{"formula": "trigonal V2Ni", "sg": "P-3m1", "xc": "PBEsol", "density of states within about 0.2 eV of the Fermi level [states/eV per atom]": 1.521, "elastic constant C11 [GPa]": 278.1, "elastic constant C12 [GPa]": 207.8, "elastic constant C13 [GPa]": 147.2, "elastic constant C33 [GPa]": 342.8, "elastic constant C44 [GPa]": 31.38}